Within PBEsol, Ru3CoNi2 (Pmmm) is found to have a bulk modulus of 288 GPa.

hexagonal Zn$_{4}$Sc$_{3}$Si$_{2}$ (P$\bar{6}$2m, #189) was studied in PBEsol, where its bulk modulus equals 105 GPa.